DFT results

ordered W0.125Mo0.875 [R-3m], neutral V_W center, 32-atom simulation cell | DFT-PBEsol (remark: doubtful) | DOS within ~0.4 eV of EF: 0.609 states/eV per atom
Sc6SbAs3S2 [P-1], neutral N_i center, 36 atoms per supercell, pure elements as reference | DFT-HSE06 (remark: doubtful: it includes the strain energy of another functional's geometry) | E_form: 0.69 eV
ZnAl3 [C2/m] | DFT-HSE06 (remark: doubtful: it includes the strain energy of another functional's geometry) | ΔHf: 0.03 eV atom⁻¹
La2ScGe2 [P4/mbm], (100) surface, 7.5 Å film | DFT-HSE06 | computed E_gap: 0.00 eV
GaIn5P3As3 [Pm], neutral V_In center (site 2 of 5), 24-atom simulation cell | DFT-PBEsol | computed electronic gap between occupied and empty levels: 0.000 eV
TaHf2S3Te3, Bi_Te center (site 2 of 3) in a sheet, site fraction 1/9 | DFT-HSE06 | DOS within ~0.4 eV of EF: 0.320 states/eV per atom
ScTi2Co3 [P4/mmm] | PBEsol+DMFT | largest lasting magnetic moment of any d shell in the paramagnetic regime: 0.420 Bohr magnetons | largest instantaneous d-electron local moment: 1.620 Bohr magnetons | quasiparticle mass enhancement factor m*/mb: 1.613
PtSnV2Se8 [C2/m], sheet, 1 layer | rVV10 | ΔHf: -0.29 eV atom⁻¹
Na2CrO4 (sodium chromate) [I-42m], (1 0 0) slab, 13.8 Å thin film | r²SCAN+rVV10 | electron affinity χ: 3.90 eV
MgPb3Sn2Se6 [P3m1], neutral Pb-on-Se antisite (site 6 of 6), 36-atom cell, from the pure elements | DFT-PBEsol (remark: doubtful) | E_form: 3.09 eV
chalcopyrite AgAlS2 [I-42d], Li substituting for Al, 1 in 10 | WC (remark: doubtful: it includes the strain energy of another functional's geometry) | ΔE_sub: 2.33 eV
Sn4AuIr(1 0 1) surface [P4/mmm], 3.8 Å thin film | DFT-r2SCAN (remark: doubtful) | DOS within ~0.2 eV of EF: 0.758 states/eV per atom
GaAl7Zn2Pd6Sr4 [I-42m] | DFT-PBEsol | DOS within ~0.4 eV of EF: 0.545 states/eV per atom | mixing enthalpy with respect to P-4m2 Sr2Pd3ZnGa4 and P-4m2 Sr2Pd3ZnAl4: 5.762 meV atom⁻¹
SrRh2SiAs [I4mm], neutral Si vacancy, 25-atom cell | DFT-r2SCAN | average outward displacement of the defect's nearest neighbors: 0.100 Å | maximum host-atom displacement Δr_max: 0.109 Å
MnW2Ti(1 0 0) surface [P4/nmm], 8.6 Å thin film | vdW-DF-C09 (remark: doubtful: it includes the strain energy of another functional's geometry) | surface energy per unit area: 3.49 J/m2
GaMn8Ge3 [Amm2] | optPBE-vdW | magnetic moment: 1.81 μB/atom